Calculated properties

We ran RPBE//rev-vdW-DF2 on the reaction Rh(CH2CHCHCH2)(Cp)* + O* → Rh(cyclo[CCHCHCHCH])(CH2CHCHCH2)* + OH* on Rh(111) (remark: this method puts whole depositions too far uphill) and found that its reaction energy (each species adsorbed separately) is -0.30 eV.